First-principles data

BaAl2SiTe6 (space group P1) by HSE06 hybrid DFT => calculated energy gap 2.23 eV
Fe3Al2Si3 (space group P-1) by r2SCAN+rVV10 => E_form -0.31 eV atom⁻¹